First-principles data

[LAK on r2SCAN geometries] amorphous Ga-Zn oxide (Ga:Zn = 1:1), O vacancy (charge +1; the missing O was bonded to 2 Ga and 1 Zn; nearest metals Ga at 1.9 Å, Zn at 1.9 Å, Ga at 2.5 Å, Zn at 3.0 Å and Ga at 3.4 Å) (remark: not checked against measurements; a learned potential made the glass; this form is never the stable one in HSE06): standard deviation σ of the entire In, Ga and H hyperfine pattern in ESR = 70.8 mT, standard deviation σ of the entire In, Ga and H hyperfine pattern in ESR after removing the nucleus with the largest contribution = 1.1 mT, spin delocalization (participation ratio, fraction of the ~160-atom cell) = 0.043
[LAK on r2SCAN geometries] amorphous 1:3:2 indium-gallium-zinc oxide, O vacancy (charge +1; the missing O was bonded to 2 Ga and 1 Zn; nearest metals Ga at 1.7 Å, Zn at 2.9 Å, Ga at 3.0 Å, Ga at 3.1 Å and Ga at 3.3 Å) (remark: not checked against measurements; a learned potential made the glass; this form is never the stable one in HSE06): standard deviation σ of the entire In, Ga and H hyperfine pattern in ESR = 124.1 mT, standard deviation σ of the entire In, Ga and H hyperfine pattern in ESR after removing the nucleus with the largest contribution = 23.3 mT, spin delocalization (participation ratio, fraction of the ~170-atom cell) = 0.024
[LAK on r2SCAN geometries] amorphous Ga-Zn oxide (Ga:Zn = 5:1), O vacancy (charge +1; the missing O was bonded to 2 Ga and 1 Zn; nearest metals Ga at 1.6 Å, Ga at 1.7 Å, Zn at 2.2 Å, Ga at 2.9 Å and Ga at 3.2 Å) (remark: not checked against measurements; a learned potential made the glass; this form is never the stable one in HSE06): standard deviation σ of the entire In, Ga and H hyperfine pattern in ESR = 60.5 mT, standard deviation σ of the entire In, Ga and H hyperfine pattern in ESR after removing the nucleus with the largest contribution = 34.2 mT, spin delocalization (participation ratio, fraction of the ~170-atom cell) = 0.047
[LAK on r2SCAN geometries] low-density amorphous InGaZnO₄ (4.75 g/cm³), O vacancy (charge +1; the missing O was bonded to 2 Ga and 1 Zn; nearest metals Ga at 1.7 Å, Ga at 1.9 Å, Zn at 2.3 Å, Ga at 3.6 Å and In at 3.8 Å) (remark: not checked against measurements; a learned potential made the glass; this form is never the stable one in HSE06): standard deviation σ of the entire In, Ga and H hyperfine pattern in ESR = 51.2 mT, standard deviation σ of the entire In, Ga and H hyperfine pattern in ESR after removing the nucleus with the largest contribution = 31.0 mT, spin delocalization (participation ratio, fraction of the ~170-atom cell) = 0.058
[LAK on r2SCAN geometries] amorphous 3:1:2 indium-gallium-zinc oxide, interstitial H (charge 0; as H on metal; nearest metals Zn at 1.9 Å, In at 2.1 Å, In at 2.4 Å, Zn at 2.8 Å and In at 3.3 Å) (remark: not checked against measurements; a learned potential made the glass; the structure isn't a minimum in HSE06; this form is never the stable one in HSE06): standard deviation σ of the entire In, Ga and H hyperfine pattern in ESR = 28.2 mT, standard deviation σ of the entire In, Ga and H hyperfine pattern in ESR after removing the nucleus with the largest contribution = 17.1 mT, spin delocalization (participation ratio, fraction of the ~170-atom cell) = 0.047
[LAK on r2SCAN geometries] Ga-Zn-O in the amorphous phase (Ga:Zn at. ratio 1:5), O vacancy (charge +1; the missing O was bonded to 4 Zn; nearest metals Zn at 1.7 Å, Zn at 1.9 Å, Zn at 2.1 Å, Zn at 2.5 Å and Zn at 3.4 Å) (remark: not checked against measurements; a learned potential made the glass; this form is never the stable one in HSE06): standard deviation σ of the entire In, Ga and H hyperfine pattern in ESR = 0.2 mT, standard deviation σ of the entire In, Ga and H hyperfine pattern in ESR after removing the nucleus with the largest contribution = 0.1 mT, spin delocalization (participation ratio, fraction of the ~150-atom cell) = 0.072
[r2SCAN meta-GGA] amorphous 2:3:1 indium-gallium-zinc oxide, O vacancy (charge +1; the missing O was bonded to 2 In, 1 Ga and 1 Zn; nearest metals In at 1.9 Å, Zn at 2.2 Å, In at 2.4 Å, Ga at 2.6 Å and Ga at 3.7 Å) (remark: not checked against measurements; a learned potential made the glass; it may ionize in a larger cell; this form is never the stable one in HSE06): standard deviation σ of the entire In, Ga and H hyperfine pattern in ESR = 603.5 mT, standard deviation σ of the entire In, Ga and H hyperfine pattern in ESR after removing the nucleus with the largest contribution = 18.6 mT, spin delocalization (participation ratio, fraction of the ~170-atom cell) = 0.034
[HSE06 on r2SCAN geometries] amorphous 1:3:6 indium-gallium-zinc oxide, O vacancy holding one H (charge 0; as H on metal; the missing O was bonded to 2 Ga and 2 Zn; nearest metals Zn at 1.8 Å, Zn at 2.2 Å, Ga at 2.7 Å, Ga at 3.1 Å and Ga at 3.4 Å) (remark: not checked against measurements; a learned potential made the glass; this form is never the stable one in HSE06): standard deviation σ of the entire In, Ga and H hyperfine pattern in ESR = 91.7 mT, standard deviation σ of the entire In, Ga and H hyperfine pattern in ESR after removing the nucleus with the largest contribution = 3.6 mT, spin delocalization (participation ratio, fraction of the ~150-atom cell) = 0.038
[r2SCAN meta-GGA] In-Ga-O in the amorphous phase (In:Ga at. ratio 1:5), O vacancy (charge +1; the missing O was bonded to 3 Ga; nearest metals Ga at 1.8 Å, Ga at 2.2 Å, Ga at 2.4 Å, Ga at 3.4 Å and Ga at 3.5 Å) (remark: not checked against measurements; a learned potential made the glass; this form is never the stable one in HSE06): standard deviation σ of the entire In, Ga and H hyperfine pattern in ESR = 51.5 mT, standard deviation σ of the entire In, Ga and H hyperfine pattern in ESR after removing the nucleus with the largest contribution = 27.3 mT, spin delocalization (participation ratio, fraction of the ~180-atom cell) = 0.043
[r2SCAN meta-GGA] am-Ga₂O₃, O vacancy (charge +1; the missing O was bonded to 3 Ga; nearest metals Ga at 1.5 Å, Ga at 1.8 Å, Ga at 2.3 Å, Ga at 3.2 Å and Ga at 3.3 Å) (remark: not checked against measurements; a learned potential made the glass; this form is never the stable one in HSE06): standard deviation σ of the entire In, Ga and H hyperfine pattern in ESR = 55.1 mT, standard deviation σ of the entire In, Ga and H hyperfine pattern in ESR after removing the nucleus with the largest contribution = 30.5 mT, spin delocalization (participation ratio, fraction of the ~180-atom cell) = 0.040
[HSE06 on r2SCAN geometries] amorphous 3:2:1 indium-gallium-zinc oxide, O vacancy holding one H (charge 0; as H on metal; the missing O was bonded to 2 In and 1 Ga; nearest metals Ga at 1.9 Å, In at 2.0 Å, In at 2.3 Å, Ga at 3.3 Å and Zn at 3.4 Å) (remark: not checked against measurements; a learned potential made the glass; it may ionize in a larger cell; this form is never the stable one in HSE06): standard deviation σ of the entire In, Ga and H hyperfine pattern in ESR = 128.6 mT, standard deviation σ of the entire In, Ga and H hyperfine pattern in ESR after removing the nucleus with the largest contribution = 26.0 mT, spin delocalization (participation ratio, fraction of the ~170-atom cell) = 0.028
[r2SCAN meta-GGA] amorphous 2:1:1 indium-gallium-zinc oxide, O vacancy (charge +1; the missing O was bonded to 1 In and 2 Ga; nearest metals Ga at 1.8 Å, In at 2.0 Å, Ga at 2.2 Å, Zn at 3.4 Å and In at 3.6 Å) (remark: not checked against measurements; a learned potential made the glass; this form is never the stable one in HSE06): standard deviation σ of the entire In, Ga and H hyperfine pattern in ESR = 107.3 mT, standard deviation σ of the entire In, Ga and H hyperfine pattern in ESR after removing the nucleus with the largest contribution = 71.1 mT, spin delocalization (participation ratio, fraction of the ~170-atom cell) = 0.045